Calculated properties

- monoclinic ZrO2, Be(Zr) center, M_tot = 0 μ_B at q = 0, M_tot = 1 μ_B at q = -1, metastable state at q = 0: HISS (remark: it has rearranged away from the named sites; the same atoms are lower as another defect; a lower electronic state was found; one charge is never the lowest (negative U); the host also self-traps holes; from an extrapolated curve; such barriers missed their lab check, and real ones can be far lower) Marcus barrier for valence-band hole capture by the -1 charge state 0.28 eV
- 4H-SiC, nearest-neighbor C(Si)–V(Si) pair, Si_h–Si_k site pair, M(q = -2) = 2 μ_B, M(q = -3) = 1 μ_B: DD-r2SCAN (remark: the spin is unsure; such barriers missed their lab check, and real ones can be far lower) Marcus-theory energy barrier to electron capture, initial charge -2 0.02 eV
- Si-I, nearest-neighbor Al(Si)–Al(Si) pair, total magnetic moment 0 μB for q = 0 and 1 μB for q = -1: HISS (remark: such barriers missed their lab check, and real ones can be far lower) Marcus-theory energy barrier to electron capture, initial charge 0 0.14 eV, Marcus barrier for valence-band hole capture by the -1 charge state 0.05 eV
- wurtzite ZnO, Fe(Zn) center, total magnetic moment 5 μB for q = +1 and 4 μB for q = 0: DD-r2SCAN (remark: from an extrapolated curve; such barriers missed their lab check, and real ones can be far lower) Marcus-theory energy barrier to electron capture, initial charge +1 0.12 eV, Marcus barrier for valence-band hole capture by the 0 charge state 1.05 eV
- bixbyite In2O3 (Ia-3), nearest-neighbor Ga(In)–V(In) pair, In sites with 6 O ligands, mean bond length 2.19 Å, and 6 O ligands, mean bond length 2.19 Å, net spin moment 0 μB when the charge is -1 and 1 μB when it is -2, metastable geometry at charge -1: DD-r2SCAN (remark: a lower electronic state was found; one charge is never the lowest (negative U); one vibration describes it poorly; from an extrapolated curve; such barriers missed their lab check, and real ones can be far lower) Marcus-theory energy barrier to electron capture, initial charge -1 0.44 eV
- cubic BAs, Cr(B) center, total magnetic moment 2 μB for q = +1 and 3 μB for q = 0: HISS (remark: may be a broken-symmetry spin state; such barriers missed their lab check, and real ones can be far lower) Marcus barrier for valence-band hole capture by the 0 charge state 0.02 eV
- β-Ga2O3 (C2/m), Ca on Ga's site next to a vacancy of O, on the O site with 3 Ga neighbours at a mean 1.91 Å and the Ga site with 6 O neighbours at a mean 2.00 Å, net spin 1 μB at charge +2 and 0 μB at charge +1, in a metastable form at charge +2: r2SCAN (remark: one charge would lose its carrier to a band; the host also self-traps holes; from an extrapolated curve; such barriers missed their lab check, and real ones can be far lower) Marcus barrier for valence-band hole capture by the +1 charge state 0.31 eV
- baddeleyite-type HfO2, nearest-neighbor N(O)–N(O) pair, O sites with 4 Hf ligands, mean bond length 2.20 Å, and 4 Hf ligands, mean bond length 2.20 Å, net spin moment 1 μB when the charge is -1 and 0 μB when it is -2, metastable geometry at charge -2: DD-r2SCAN (remark: one charge is never the lowest (negative U); the pair isn't bound at some charges; the host also self-traps holes; such barriers missed their lab check, and real ones can be far lower) Marcus barrier for valence-band hole capture by the -2 charge state 0.40 eV
- α-quartz SiO2, nearest-neighbor F(O)–H(i) pair, total magnetic moment 1 μB for q = +1 and 0 μB for q = 0: HISS (remark: one charge is never the lowest (negative U); one vibration describes it poorly; from an extrapolated curve; such barriers missed their lab check, and real ones can be far lower) Marcus-theory energy barrier to electron capture, initial charge +1 0.96 eV, classical barrier for hole capture at charge state 0 (configuration-coordinate diagram) 0.06 eV, Marcus barrier for valence-band hole capture by the 0 charge state 0.18 eV
- rutile TiO2 (P42/mnm), Fe on Ti's site, net spin 3 μB at charge +1 and 4 μB at charge 0: HSE06 (remark: one charge is never the lowest (negative U); the spin is unsure; a lower electronic state was found; depends on the cell's size; the host also self-traps holes; from an extrapolated curve; such barriers missed their lab check, and real ones can be far lower) Marcus barrier for valence-band hole capture by the 0 charge state 0.13 eV
- sphalerite ZnTe, Sb(Zn) center, total magnetic moment 1 μB for q = 0 and 0 μB for q = -1: DD-r2SCAN (remark: one vibration describes it poorly; other motions may carry the capture; such barriers missed their lab check, and real ones can be far lower) Marcus-theory energy barrier to electron capture, initial charge 0 0.01 eV, Marcus barrier for valence-band hole capture by the -1 charge state 0.50 eV
- 2H-MoS2 (P63/mmc), vacancy of S, net spin 0 μB at charge 0 and 1 μB at charge -1: HISS (remark: may be a broken-symmetry spin state; such barriers missed their lab check, and real ones can be far lower) Marcus-theory energy barrier to electron capture, initial charge 0 0.74 eV, classical barrier for hole capture at charge state -1 (configuration-coordinate diagram) 0.18 eV, Marcus barrier for valence-band hole capture by the -1 charge state 0.25 eV
- hexagonal GaN, nearest-neighbor V(Ga)–F(i) pair, total magnetic moment 2 μB for q = 0 and 1 μB for q = -1: HISS (remark: the same atoms are lower as another defect; the spin is unsure; such barriers missed their lab check, and real ones can be far lower) Marcus-theory energy barrier to electron capture, initial charge 0 0.56 eV, Marcus barrier for valence-band hole capture by the -1 charge state 0.56 eV
- zinc-blende ZnSe (F-43m), V(Zn) center, total magnetic moment 1 μB for q = -1 and 0 μB for q = -2: HSE06 (remark: from an extrapolated curve; such barriers missed their lab check, and real ones can be far lower) Marcus-theory energy barrier to electron capture, initial charge -1 2.10 eV, Marcus barrier for valence-band hole capture by the -2 charge state 0.15 eV
- wurtzite AlN (P63mc), Sc on Al's site next to interstitial H, net spin 0 μB at charge +1 and 1 μB at charge 0, in a metastable form at charge 0: DD-r2SCAN (remark: one charge is never the lowest (negative U); such barriers missed their lab check, and real ones can be far lower) Marcus-theory energy barrier to electron capture, initial charge +1 0.01 eV
- cubic Sc2O3 (Ia-3), H(i) center, total magnetic moment 0 μB for q = +1 and 1 μB for q = 0: HISS (remark: one charge is never the lowest (negative U); the carrier changes its orbital on the way; one vibration describes it poorly; other motions may carry the capture; from an extrapolated curve; such barriers missed their lab check, and real ones can be far lower) Marcus barrier for valence-band hole capture by the 0 charge state 0.07 eV
- zinc-blende AlAs (F-43m), V(Al) center, total magnetic moment 2 μB for q = -1 and 1 μB for q = -2: DD-r2SCAN (remark: the spin is unsure; the carrier changes its orbital on the way; such barriers missed their lab check, and real ones can be far lower) Marcus-theory energy barrier to electron capture, initial charge -1 0.67 eV, Marcus barrier for valence-band hole capture by the -2 charge state 0.66 eV
- C (Fd-3m), As on C's site next to a vacancy of C, net spin 2 μB at charge +1 and 1 μB at charge 0: HISS (remark: other motions may carry the capture; such barriers missed their lab check, and real ones can be far lower) Marcus barrier for valence-band hole capture by the 0 charge state 0.58 eV
- zircon (ZrSiO4), H(i) center, total magnetic moment 0 μB for q = +1 and 1 μB for q = 0: HISS (remark: one charge is never the lowest (negative U); such barriers missed their lab check, and real ones can be far lower) Marcus-theory energy barrier to electron capture, initial charge +1 0.00 eV
- rock-salt MgO, Re(Mg) center, total magnetic moment 3 μB for q = +2 and 2 μB for q = +1: HISS (remark: the carrier changes its orbital on the way; such barriers missed their lab check, and real ones can be far lower) Marcus-theory energy barrier to electron capture, initial charge +2 1.04 eV, classical barrier for hole capture at charge state +1 (configuration-coordinate diagram) 1.78 eV, Marcus barrier for valence-band hole capture by the +1 charge state 1.67 eV
- sphalerite-type CdTe, Ru(Cd) center, total magnetic moment 0 μB for q = +2 and 1 μB for q = +1: DD-r2SCAN (remark: such barriers missed their lab check, and real ones can be far lower) Marcus-theory energy barrier to electron capture, initial charge +2 1.30 eV, classical barrier for hole capture at charge state +1 (configuration-coordinate diagram) 0.00 eV, Marcus barrier for valence-band hole capture by the +1 charge state 0.00 eV
- zinc-blende GaP (F-43m), Re on Ga's site, net spin 0 μB at charge 0 and 1 μB at charge -1: DD-r2SCAN (remark: such barriers missed their lab check, and real ones can be far lower) Marcus-theory energy barrier to electron capture, initial charge 0 0.21 eV
- HfZrO4 (Pc), N on O's site, on the O site with 2 Hf + 1 Zr neighbours at a mean 2.11 Å, net spin 1 μB at charge 0 and 0 μB at charge -1, in a metastable form at charge -1: HSE06 (remark: one charge is never the lowest (negative U); the host also self-traps holes; such barriers missed their lab check, and real ones can be far lower) Marcus barrier for valence-band hole capture by the -1 charge state 0.22 eV
- zinc-blende GaSb (F-43m), Ga(Sb) center, total magnetic moment 0 μB for q = 0 and 1 μB for q = -1: HSE06 (remark: the spin is unsure; depends on the cell's size; such barriers missed their lab check, and real ones can be far lower) Marcus barrier for valence-band hole capture by the -1 charge state 0.04 eV